RhMo2B2(1 1 0) surface (Pnnm) | the study of adsorption in BEEF-vdW (on RPBE's structures) | spread of the adsorption energy of CO over BEEF-vdW's ensemble 0.13 eV
T2-phase Ta5GeB2(0 0 1) surface | the study of adsorption in BEEF-vdW (on RPBE's structures) | spread of the adsorption energy of CO over BEEF-vdW's ensemble 0.27 eV
Cu2PdTi2(1 1 0) surface (Immm), slab: large | the study of adsorption in BEEF-vdW (on RPBE's structures) | spread of the adsorption energy of CO over BEEF-vdW's ensemble 0.18 eV
V4SiC2(1 3 0) surface (Cmcm) | the study of adsorption in BEEF-vdW (on RPBE's structures) | spread of the adsorption energy of CO over BEEF-vdW's ensemble 0.17 eV
orthorhombic platinum monogermanide(0 1 1) surface | the study of adsorption in BEEF-vdW (on RPBE's structures) | spread of the adsorption energy of CO over BEEF-vdW's ensemble 0.15 eV
AlNb6Ta(1 0 0) surface (Cmmm), slab: large | the study of adsorption in BEEF-vdW (on RPBE's structures) | spread of the adsorption energy of CO over BEEF-vdW's ensemble 0.23 eV
Rh3Mg2P3(0 0 1) surface (Immm) | the study of adsorption in BEEF-vdW (on RPBE's structures) | spread of the adsorption energy of CO over BEEF-vdW's ensemble 0.16 eV
CaNbO3 (Pnma), (001) surface | the study of adsorption in BEEF-vdW (on RPBE's structures) | spread of the adsorption energy of CO over BEEF-vdW's ensemble 0.17 eV
Zr4BN2 (C2/m), (001) surface, slab: large | the study of adsorption in BEEF-vdW (on RPBE's structures) | spread of the adsorption energy of CO over BEEF-vdW's ensemble 0.29 eV
Li2Pt (P6/mmm), (10-10) surface, slab: large | the study of adsorption in BEEF-vdW (on RPBE's structures) | spread of the adsorption energy of CO over BEEF-vdW's ensemble 0.30 eV
V5Ge3C (P63/mcm), (10-10) surface, slab: large | the study of adsorption in BEEF-vdW (on RPBE's structures) | spread of the adsorption energy of CO over BEEF-vdW's ensemble 0.14 eV
Pt2Ge3 (Pnma), (410) surface | the study of adsorption in BEEF-vdW (on RPBE's structures) | spread of the adsorption energy of CO over BEEF-vdW's ensemble 0.16 eV
HfTa2C3 (Immm), (010) surface | the study of adsorption in BEEF-vdW (on RPBE's structures) | spread of the adsorption energy of CO over BEEF-vdW's ensemble 0.13 eV
Pt3Ge2 (Cmcm), (110) surface | the study of adsorption in BEEF-vdW (on RPBE's structures) | spread of the adsorption energy of CO over BEEF-vdW's ensemble 0.11 eV
Sr2GaSi (Amm2), (001) surface | the study of adsorption in BEEF-vdW (on RPBE's structures) | spread of the adsorption energy of CO over BEEF-vdW's ensemble 0.22 eV
rock-salt tantalum carbide(1 0 0) surface (Fm-3m), slab: large | the study of adsorption in BEEF-vdW (on RPBE's structures) | spread of the adsorption energy of CO over BEEF-vdW's ensemble 0.14 eV
GaTa3C(0 1 0) surface (Cmcm), slab: large | the study of adsorption in BEEF-vdW (on RPBE's structures) | spread of the adsorption energy of CO over BEEF-vdW's ensemble 0.31 eV
Rh3Sr2P3(0 0 1) surface (Immm) | the study of adsorption in BEEF-vdW (on RPBE's structures) | spread of the adsorption energy of CO over BEEF-vdW's ensemble 0.18 eV
RuTaB(0 0 1) surface (Pmma), slab: large | the study of adsorption in BEEF-vdW (on RPBE's structures) | spread of the adsorption energy of CO over BEEF-vdW's ensemble 0.12 eV
Mo4Ta3Ti2(11-20) surface (P-3m1) | the study of adsorption in BEEF-vdW (on RPBE's structures) | spread of the adsorption energy of CO over BEEF-vdW's ensemble 0.20 eV
WSi(1 1 0) surface (P4/nmm), slab: large | the study of adsorption in BEEF-vdW (on RPBE's structures) | spread of the adsorption energy of CO over BEEF-vdW's ensemble 0.12 eV
AlTa3C2(0001) surface (P6_3/mmc), slab: large | the study of adsorption in BEEF-vdW (on RPBE's structures) | spread of the adsorption energy of CO over BEEF-vdW's ensemble 0.21 eV
ZrSc5N6(1 1 1) surface (C2/m) | the study of adsorption in BEEF-vdW (on RPBE's structures) | spread of the adsorption energy of CO over BEEF-vdW's ensemble 0.17 eV
NbSrO3(0 1 0) surface (Pnma) | the study of adsorption in BEEF-vdW (on RPBE's structures) | spread of the adsorption energy of CO over BEEF-vdW's ensemble 0.12 eV